Simulation summary

crystal	case	functional	d_avg of the bonds involved in the stretching mode [Å]
α-cristobalite SiO2(101) surface with 4.9 single silanol groups per nm²	band of the O-H stretch of OH bonded to Hf (the 3rd highest in wavenumber of 3 such; one mode per cell) at the reacting site before the step Hf-O-H* + Ti(OMe)4 → Hf-O-Ti(OMe)3* + MeOH (earlier: HfCl4 binds at O-H and loses Cl as HCl, then H2O replaces the grafted group's Cl with OH, releasing HCl (three times)), computational cell 1.6 nm² in area	rev-vdW-DF2	0.973